We ran r²SCAN+rVV10 on FrRbTe in Pnma and found that its calculated minimum direct energy gap is 2.17 eV, its calculated SOC-corrected band gap is 2.01 eV and its calculated SOC-corrected minimum direct gap is 2.01 eV.

We ran DFT (r2SCAN) on FeCo5Ge3 in P63/mcm and found that its density of states at the Fermi energy is 0.48 per eV per atom.

When K3Na3Nb8O15(PO4)5 in R32 is calculated with hybrid DFT (HSE06), the calculated minimum direct energy gap is 0.39 eV.

When Ba2Cu2Sn in C2/c is calculated with DFT (r2SCAN), the wavelength of the dip in R(λ) is 410 nm and the reflectance R(λ_dip) is 40 %.